{"formula": "SiO2(101) (α-cristobalite, 4.9 single silanols/nm²)", "case": "band of the symmetric Al-C stretch of CH3 bonded to Al (the lower in wavenumber of 2 such; one mode per cell) at the reacting site after the step O-SiMe3* + Al2Me6 → O-Al2Me5* + SiMe4 (earlier: SiMe3(NMe2) binds at O-H and loses NMe2 as HNMe2), 1.6 nm² cell", "xc": "PBEsol", "remark": "not checked against measurements; the product may have lower forms; less sure, as it couples to atoms that were held; rough, from few k-points", "in-plane IR intensity per cell (x + y) [km/mol]": 22}